Simulation summary

Calculations on Ba2GaNbO6 (Fm-3m, cubic) with r2SCAN meta-GGA yield a VB1–VB2 splitting of 0.00 eV. Calculations on GaBF4 (I-42m) with r2SCAN meta-GGA yield a VB1–VB2 splitting of 2.25 eV. With r2SCAN meta-GGA, we obtain for Li2Mo3S4 (P1) a VB1–VB2 splitting of 0.02 eV. With r²SCAN+rVV10, we obtain for C6H34B20N2O2 (P-1, triclinic) a VB1–VB2 splitting of 0.08 eV. With r²SCAN+rVV10, we obtain for Ba2InSbTe5 (Pnma, orthorhombic) a VB1–VB2 splitting of 0.00 eV. With r2SCAN meta-GGA, we obtain for potassium orthosilicate (P21/c, monoclinic) a VB1–VB2 splitting of 0.00 eV. With r²SCAN+rVV10, we obtain for Cs2CaTe2 (Ibam) a VB1–VB2 splitting of 0.25 eV. With r2SCAN meta-GGA, we obtain for KBa3TaO6 (R-3c, rhombohedral) a VB1–VB2 splitting of 0.00 eV. With r2SCAN meta-GGA, we obtain for BaZnOS (P3m1) a VB1–VB2 splitting of 0.44 eV. Calculations on C16H17ClO2Sn (Cc) with r²SCAN+rVV10 yield a VB1–VB2 splitting of 0.00 eV. Calculations on Na2TlIrCl8 (P2/m, monoclinic) with r²SCAN+rVV10 yield a VB1–VB2 splitting of 0.18 eV. Calculations on (H3O)Cl (R3m, rhombohedral) with r²SCAN+rVV10 yield a VB1–VB2 splitting of 0.42 eV. Calculations on Ba3MgTiWO9 (P63mc, hexagonal) with r2SCAN meta-GGA yield a VB1–VB2 splitting of 0.00 eV. With r²SCAN+rVV10, we obtain for KTlHgS2 (P2/c, monoclinic) a VB1–VB2 splitting of 0.25 eV. With r2SCAN meta-GGA, we obtain for Rb8Ga5H15 (Fd-3, cubic) a VB1–VB2 splitting of 0.00 eV. With r2SCAN meta-GGA, we obtain for CsRbTeF6 (P3, trigonal) a VB1–VB2 splitting of 1.85 eV.